Calculated properties

At the ωB97M-V//ωB97X-D3(BJ) level, the gas-phase dissociation SnCl4(NMe3)⁺ (in loosely held pieces) → SnCl4⁺ + NMe3 (remark: not checked against measurements) shows a D(0 K) of 3.87 eV.

According to scalar-relativistic r²SCAN, the Br + Te system (two neutral atoms in free space) (lowest electronic state found, interaction energy divided by the bare nuclear Coulomb repulsion) (remark: not checked against measurements) has a V(r)/[Z₁Z₂e²/(4πε₀r)] at a separation of 0.7 Å of 0.0243, a V(r)/[Z₁Z₂e²/(4πε₀r)] at a separation of 0.8 Å of 0.0169, a V(r)/[Z₁Z₂e²/(4πε₀r)] at a separation of 0.9 Å of 0.0118, a V(r)/[Z₁Z₂e²/(4πε₀r)] at a separation of 1 Å of 0.00838, a V(r)/[Z₁Z₂e²/(4πε₀r)] at a separation of 1.1 Å of 0.00610 and a V(r)/[Z₁Z₂e²/(4πε₀r)] at a separation of 1.2 Å of 0.00448.

At the PBEsol on r²SCAN geometries level, Ru at an Ti site in a-TiSi (unweighted average over sites) (remark: not checked against measurements; a learned potential made the glass) shows a site-substitution energy against elemental bulk Ru and Ti of 0.36 eV.

According to binary-encounter-Bethe (BEB) theory on Hartree-Fock orbitals with an ωB97M-V threshold, gaseous Y(EtCp) (name: (ethylcyclopentadienyl)yttrium) (remark: not checked against measurements; Hartree-Fock's electronic state may differ from DFT's; a ground state's spin is unsure) has a peak value of the total electron ionisation cross-section Q_ion of 21.8 Å² and an electron kinetic energy at the ionisation cross-section peak (E_peak) of 64 eV.

At the r²SCAN+rVV10 on rev-vdW-DF2 geometries level, an ordered monolayer of the phosphonic acid C10H6F17O3P (R-PO(OH)2 → RPO3* + H2, R = 1H,1H,2H,2H-perfluorodecyl) on clean copper (111) surface (1-molecule cell, 2.6 molecules/nm²) (remark: not checked against measurements) shows a per-molecule reaction energy ΔE_r (from the uncoated surface and gaseous reactant, ΔE_r < 0 favorable) of -1.53 eV and a substrate workfunction (WF) before SAM deposition of 4.97 eV.

At the optB88-vdW//rev-vdW-DF2 level, the elementary step *PF → *F + *P on the Si-terminated (111) surface of NiSi₂ (remark: the same calculation in rev-vdW-DF2 missed its lab check) shows an E_TS − E_IS, with the adsorbed reactant as initial state of 0.40 eV.

At the RPBE level, a 5-atom Cu cluster on bare θ-TaN(0001), ending in Ta (lowest form found, unreacted with the surface) (remark: the same calculation in r2SCAN+rVV10 missed its lab check; a larger cell may hold a lower, longer shape) shows an E_b = [n E_adatom/slab − E_cluster/slab − (n − 1) E_slab]/n of 0.11 eV, an adatom detachment energy (one atom, final state an isolated adatom) of 0.18 eV, an E_f/atom, referenced to the bulk metal of -0.37 eV, an E_bind per atom, free-atom reference (positive = stable) of 3.41 eV and an energy required to break up into separate 3- and 2-atom clusters on the surface of 0.29 eV.

At the B2GP-PLYP-D3(BJ)//ωB97X-D3(BJ) level, the electron-induced dipolar dissociation of gaseous SiI₄ into I⁻ and SiI₃⁺ (remark: not checked against measurements) shows a reaction threshold energy from thermochemistry at 0 K of 7.05 eV.

According to LC-ωPBE-D3(BJ)/SMD//B3LYP-D4, aqueous Si–Ge hydrolysis (cluster: SiH₂(GeH₃)-GeH₃, model for: SiGe, reagent: H2O, assisting species: NH₃) (explicit solvation by 3 further H2O, 1 mol dm⁻³ etchant, associative mechanism as an alternative to the lowest route found) (remark: this method missed its lab check; rough, as a constrained structure stands in for a saddle; ωB97M-V's barriers for Ge and SiGe are far above those from measured etch rates) has a Gibbs energy of activation at 25 °C taken as the largest increase from the reactants or any preceding minimum of 86.6 kJ mol⁻¹.

According to PBEsol, (Zn, Zr)-codoped w-AlN with Zn on 16.7% and Zr on 16.7% of cation sites ((0001) thin film under +3% biaxial strain, one quasirandom Al₃₂Zn₈Zr₈N₄₈ supercell) (remark: the same calculation in HSE06 missed its lab check) has a calculated E_g (counting any defect levels) of 1.68 eV.

At the HSE06 on r²SCAN geometries level, an O atom (neighbours Ga at 1.76 Å (which has 3 O), In at 2.08 Å (5 O), Zn at 2.11 Å (4 O); 3.23 Å from the defect) at an O vacancy (charge +2; the missing O was bonded to 2 Ga and 2 Zn; nearest metals Zn at 2.4 Å, Ga at 2.4 Å, Zn at 2.5 Å, Ga at 3.0 Å and Zn at 3.1 Å) in amorphous In-Ga-Zn oxide (In:Ga:Zn = 1:3:6) (remark: such values missed their lab check; a learned potential made the glass) shows a ¹⁷O C_Q of 4.56 MHz and a η (EFG) of 0.75.

According to HSE06, the Ca-Cu compound Ca₂Cu in #62 (relaxed using the r2SCAN functional, b the shortest axis and c the longest) (remark: without dispersion, so weakly bound layers or chains may lie too far apart) has an a-axis ρ₀λ figure of merit in the constant-mean-free-path approximation of 19.8 ×10⁻¹⁶ Ω m², a resistivity–mean free path product for transport along b, constant-λ approximation of 16.2 ×10⁻¹⁶ Ω m², a c-axis ρ₀λ figure of merit in the constant-mean-free-path approximation of 19.3 ×10⁻¹⁶ Ω m² and a ρλ (constant λ, from direction-averaged σ) of 18.3 ×10⁻¹⁶ Ω m².

At the r2SCAN level, the complex formed by a gallium-on-zinc antisite and a native oxygen interstitial (Ga_Zn–Oᵢ) in indium gallium zinc oxide (InGaZnO₄) in #10 (Ga and Zn ordered in rows, charge -1, on the O site with 2 Ga at 1.89 to 1.90 Å and 2 Zn at 1.99 to 2.34 Å, atom: Zn with 6 O at 1.99 to 2.25 Å, 2.0 Å from the defect) shows a net Bader charge on Zn in the ground state of 1.37 e and a shift in the QTAIM atomic charge of Zn from its value in the defect-free crystal of 0.04 e.

At the scalar-relativistic r²SCAN level, an isolated pair of neutral Y and Cs atoms (lowest electronic state found, spin-unrestricted) shows a difference between the numbers of majority- and minority-spin electrons at 0.35 Å of 2, a difference between the numbers of majority- and minority-spin electrons at 0.4 Å of 2, a difference between the numbers of majority- and minority-spin electrons at 0.45 Å of 2, a difference between the numbers of majority- and minority-spin electrons at 0.5 Å of 2, a difference between the numbers of majority- and minority-spin electrons at 0.7 Å of 0.00 and a difference between the numbers of majority- and minority-spin electrons at 0.8 Å of 0.00.

At the rev-vdW-DF2 level, solid Mo(C8H10)(CO)3 (C8H10 has SMILES Cc1cccc(C)c1) (molecular crystal, space group P21/m, 2 formula units per primitive cell, hypothetical packing copied from the Cr analogue) (remark: this method missed its lab check on differences between like compounds) shows a ΔZPVE (solid → vapor) of -3.9 kJ mol⁻¹.

According to r2SCAN, an extra O atom in amorphous Ti42Si8N50 (in one cell, at the most stable site, with nearby atoms Si 1.61, Ti 1.87, N 2.56 Å away) (remark: a learned potential made the glass) has a Bader charge Q_B of oxygen of -1.46 e, an approximate V̄_O per atom of 1.6 Å3 and a largest shift in a host atom's position (one silicon atom) of 0.25 angstrom.

According to ωB97M-V without VV10//ωB97X-D3(BJ), gaseous NF2Cl (name: chlorodifluoroamine) has a net dipole moment of 0.81 D and a mean electronic polarisability at zero frequency of 4.65 Å3.

According to PBEsol on r²SCAN geometries, an extra Ir atom in amorphous Zr41Si11N48 (relaxed from the largest voids, mean over sites) (remark: not checked against measurements; a learned potential made the glass) has a solution energy relative to bulk Ir of -0.13 eV.

At the rev-vdW-DF2 level, an ordered monolayer of the phosphonic acid C8H19O3P (R-PO(OH)2 → RPO3H* + ½ H2, R = octyl) on clean cobalt (0001) surface (1-molecule cell, 3.81 molecules/nm²) (remark: this kind of calculation missed its lab check) shows an adlayer thickness from the outermost atom of the uncoated surface to that of the adsorbates, disregarding hydrogen of 9.7 angstrom.

At the harmonic transition-state theory on r²SCAN+rVV10//rev-vdW-DF2 level, the loss of one H atom from adsorbed N₂H₄ to the Mo(110) surface, leaving NH₂NH* and H*, at a NH precoverage of 12.5 per nm² (surface cell area 1.12 nm²) (remark: the same calculation in rev-vdW-DF2 missed its lab check on clean surfaces' barriers; the barrier may be too high, as the path starts above the reactants' lowest state) shows a log10 of the forward rate constant in s⁻¹ at 200 °C of 2.8, a log10 of the forward rate constant in s⁻¹ at 300 °C of 4.4, a log10 of the forward rate constant in s⁻¹ at 400 °C of 5.5 and a log10(k_rev/s⁻¹) at 300 °C, per site at unit coverages of -0.8.

At the PBEsol level, Ge-doped polar orthorhombic Hf₀.₅Zr₀.₅O₂ (Pca2₁) with Ge on 6.25% of cation sites ((111) film, 0% biaxial strain, Hf₁₅Zr₁₅Ge₂O₆₄ SQS cell, homogeneous polarization switching via the tetragonal phase) (remark: not checked against measurements) shows a ferroelectric switching barrier of 32.3 meV per formula unit, a relative energy of the reversed state (initial state = 0, dopants not redistributed) of 8.7 meV per formula unit and a P_s = ΔP/2 along the c axis of 46.1 μC/cm2.

According to PBE0-D3(BJ), the gas-phase reaction TiCl3(hfac) → TiCl3 + hfac (hfac: hexafluoroacetylacetonato) (remark: not checked against measurements) has a bond dissociation enthalpy at 298 K of 354.9 kJ mol⁻¹ and a reaction entropy ΔS_r (298 K, 1 bar) of 213 J/(mol K).

According to r²SCAN-D4//ωB97X-D3(BJ), the gas-phase dissociative ionization e⁻ + GaCl3(OMe2) → GaCl2(OMe2)⁺ + Cl + 2 e⁻ (remark: not checked against measurements) has a reaction threshold energy from thermochemistry at 0 K of 11.05 eV.

At the HSE06 ΔSCF level, an O atom (bonded to 2 Si at 1.63 to 1.65 Å with an angle of 147°; 1.6 Å from the defect's centre; 0.1 Å into the Si from the Si/SiO2 interface at the channel's upper face) at a Si dangling bond (backed by two Si and one O) (charge 0; spin moment 1 μB; 0.6 Å into the Si from the Si/SiO2 interface at the channel's upper face) in a stack of Al-doped HfO2/SiO2 on Si(001) (remark: atoms' shifts narrowly missed their lab check; one small model of the interface; the mean of any spin-split line; includes this model's interface dipole) shows an O 1s XPS chemical shift from the mean line inside the amorphous SiO₂ on the top face of the channel in the defect-free stack of -1.19 eV.

According to r²SCAN+rVV10, t-PbTiO₃(001) (space group P4mm) between Ir-terminated IrAl(001) electrodes in short circuit (16 cation planes thick, ending in TiO2 below and PbO above, CsCl-type IrAl strained to fit the film, abrupt single-domain model, polarized away from the top interface) (remark: not checked against measurements; the electrode is strained by up to 8.3%) has an out-of-plane strain ε_33 at the film's midplane (reference: bulk at the same in-plane lattice) of -1.5 %.

At the CCSD(T)//ωB97X-D3(BJ) level, the gas-phase dissociative ionization e⁻ + HfMeCl3 → HfMeCl2 + Cl⁺ + 2 e⁻ (remark: not checked against measurements) shows a reaction threshold energy from thermochemistry at 0 K of 18.30 eV.

At the r²SCAN-D4/SMD//B3LYP-D4 with 12 explicit outer waters level, the complexation reaction [Si(C₂H₄NO₂)(OH)₃] + C₂H₅NO₂ ⇌ [Si(C₂H₄NO₂)₂(OH)₂] + H₂O in aqueous medium (ligand, in any protonation state: glycinate) (remark: not checked against measurements, and ωB97M-V/SMD's mean absolute error on binding constants is 1.8 log units) shows a log10 equilibrium constant (25 °C) of -0.5.

At the DD-RSH-CAM level, iridium at the silicon position (Ir_Si) in β-N₄Si₃ shows a shortest Ir–N separation, defect charge -5 of 2.03 angstrom and an off-center distance of the Ir dopant, charge state -5 of 0.85 angstrom.

According to r2SCAN, a single nitrogen atom per cell adsorbed on the (110) face of fluorite-phase AuAl₂ (in-plane cell area 153 Å²) (remark: the bare face reconstructs in this cell) has an avg. Al-N bond length, deposit–substrate of 1.82 angstrom.

According to ωB97X-D3(BJ), the gas-phase oxidative addition NbCp(CO)3 + HCl → NbHCpCl(CO)3 has an atomic charge of Nb in the first reactant from Hirshfeld population analysis of 0.40 e, a length of the reacting Cl–H bond in the second reactant of 1.28 angstrom, a Cl–H Mayer bond order in the second reactant (reacting bond) of 0.99 and a Hirshfeld charge at the Cl center of the second reactant of -0.13 e.

At the ωB97M-V//ωB97X-D3(BJ) level, the gas-phase electron-impact dissociative ionization RhBr(CO)₂ + e⁻ → Br⁺ + Rh(CO)₂ + 2e⁻ (remark: not checked against measurements) shows a reaction threshold energy from thermochemistry at 0 K of 14.80 eV.

At the scalar-relativistic PBE0 level, an isolated pair of neutral Cl and Zr atoms (lowest electronic state found, spin-unrestricted) (remark: unlike r2SCAN's) shows a difference between the numbers of majority- and minority-spin electrons at 0.3 Å of 1, a difference between the numbers of majority- and minority-spin electrons at 1 Å of 1, a difference between the numbers of majority- and minority-spin electrons at 1.1 Å of 3, a difference between the numbers of majority- and minority-spin electrons at 1.3 Å of 1 and a difference between the numbers of majority- and minority-spin electrons at 2 Å of 1.